First-principles data

Within ωB97M-V/SMD//B3LYP-D4, the first intermediate in the aqueous cleavage of the Ti-O bond of Ti(OH)2F-OTi(OH)3 (a cluster model of TiO2) by HF with H3O⁺ (3 further explicit waters, etchant at 1 mol/L, its parts already together, a path on which the metal first binds the new group; at this point: with the bond whole and a new group other than water on the metal) is found to have a Wiberg bond order (WBO) of the titanium–oxygen bond to the leaving group of 1.17, an IAO-derived charge of the titanium center of 1.58 e and a leaving O atom charge (IAO) of -0.68 e.

Within ωB97M-V/SMD//B3LYP-D4, the second intermediate species formed as HCl splits the titanium–oxygen bond of Ti(OH)₃-OTi(OH)₃ (a cluster mimicking TiO₂) in aqueous solution (3 further explicit waters, etchant at 1 mol/L, its parts already together, a path on which the metal first binds the new group; at this point: with the bond whole and a new group other than water on the metal) is found to have a Wiberg bond order (WBO) of the titanium–oxygen bond to the leaving group of 0.39, an IAO-derived charge of the titanium center of 1.41 e, a leaving O atom charge (IAO) of -0.80 e and a WBI of the newly formed Ti–Cl bond of 0.68.

the fifth transition state in the aqueous cleavage of the Ti-O bond of Ti(OH)3-OTi(OH)3 (a cluster model of TiO2) by H2O2 (keeping its O-O bond) (3 further explicit waters, etchant at 1 mol/L, a path on which the metal first binds the new group; at this point: Ti-O breaks) was studied in ωB97M-V/SMD//B3LYP-D4, where its Wiberg bond order (WBO) of the titanium–oxygen bond to the leaving group equals 0.07, its IAO-derived charge of the titanium center equals 1.46 e and its leaving O atom charge (IAO) equals -0.83 e.

Within ωB97M-V/SMD//B3LYP-D4, the second intermediate in the aqueous cleavage of the Ti-O bond of Ti(OH)3-OTi(OH)3 (a cluster model of TiO2) by HF2⁻ with NH4⁺ (3 further explicit waters, etchant at 1 mol/L, its parts already together, a path on which the metal first binds the new group; at this point: with the bond whole and a new group other than water on the metal) is found to have a Wiberg bond order (WBO) of the titanium–oxygen bond to the leaving group of 0.59, an IAO-derived charge of the titanium center of 1.46 e and a leaving O atom charge (IAO) of -0.74 e.

the second transition state in the aqueous cleavage of the Ti-O bond of Ti(OH)3-OTi(OH)3 (a cluster model of TiO2) by H2O2 (keeping its O-O bond) (3 further explicit waters, etchant at 1 mol/L, a path on which the metal first binds the new group; at this point: 2 H transfers) was studied in ωB97M-V/SMD//B3LYP-D4, where its Wiberg bond order (WBO) of the titanium–oxygen bond to the leaving group equals 0.83, its IAO-derived charge of the titanium center equals 1.51 e and its leaving O atom charge (IAO) equals -0.76 e.